First-principles data

At the r2SCAN meta-GGA level, Ti3Sn7O20 in No. 65 shows a shear modulus of 104 GPa and a Young's modulus of 268 GPa.
According to r2SCAN meta-GGA, irarsite (IrAsS) in No. 198 has a shear modulus of 123 GPa and a Young's modulus of 301 GPa.
According to r2SCAN meta-GGA, BaSrInSbO6 in No. 216 has a shear modulus of 88 GPa and a Young's modulus of 221 GPa.
At the r2SCAN+U level, Fe21O23 in P1 shows a shear modulus of 65 GPa and a Young's modulus of 173 GPa.
According to r2SCAN meta-GGA, Ti3Mn2In in No. 123 has a shear modulus of 74 GPa and a Young's modulus of 191 GPa.
At the r2SCAN meta-GGA level, Sc2TiN3 in No. 164 shows a shear modulus of 186 GPa and a Young's modulus of 444 GPa.
According to r2SCAN+rVV10, Au2GeSeS2 in No. 36 has a shear modulus of 13 GPa and a Young's modulus of 34 GPa.
At the r2SCAN meta-GGA level, Ti5NbC5 in C2/m shows a shear modulus of 167 GPa and a Young's modulus of 406 GPa.
According to r2SCAN meta-GGA, NaScSe2 in No. 166 has a shear modulus of 32 GPa and a Young's modulus of 78 GPa.
According to r2SCAN meta-GGA, LiSb3O4Cl2 in Amm2 has a shear modulus of 27 GPa and a Young's modulus of 70 GPa.
According to r2SCAN meta-GGA, tetragonal CsN3 has a shear modulus of 6 GPa and a Young's modulus of 17 GPa.
At the r2SCAN+rVV10 level, Ba2SiSe4 in No. 11 shows a shear modulus of 17 GPa and a Young's modulus of 43 GPa.
At the r2SCAN meta-GGA level, TlO(OH) in No. 31 shows a shear modulus of 35 GPa and a Young's modulus of 95 GPa.
At the r2SCAN+rVV10 level, Ag2Ga2TeS3 in No. 5 shows a shear modulus of 15 GPa and a Young's modulus of 42 GPa.
At the r2SCAN meta-GGA level, Sc2CuSi2 in No. 127 shows a shear modulus of 76 GPa and a Young's modulus of 184 GPa.
According to r2SCAN meta-GGA, Zr2TiC2 in No. 12 has a shear modulus of 120 GPa and a Young's modulus of 293 GPa.